## (101) surface of α-cristobalite SiO<sub>2</sub> with a single-silanol density of 4.9 nm⁻², C atom (in a molecule with no bond to the surface; bonded to 3 H and N; one of 4 alike) of intact adsorbed Hf(NEtMe)4, coverage 0.61 per nm²
r2SCAN+rVV10 results
remark: at best metastable, as a reacted form is lower
minimum bond distance r<sub>min</sub>(C–H): 1.09 Å
largest bonded C–H distance: 1.10 Å
C-N bond distance: 1.45 Å
height z (z = 0 at the top heavy atom of the adsorbate-free surface): 5.7 Å

## Ru(0001) (clean surface), C atom (in C2H5; bonded to 3 H and C) of reacted EtI (split into C2H5 (on Ru) and I (on Ru)), coverage 0.99 per nm²
r2SCAN+rVV10 results
remark: other products may be lower
minimum bond distance r<sub>min</sub>(C–H): 1.09 Å
largest bonded C–H distance: 1.13 Å
r(C-C): 1.52 Å
height z (z = 0 at the top heavy atom of the adsorbate-free surface): 2.6 Å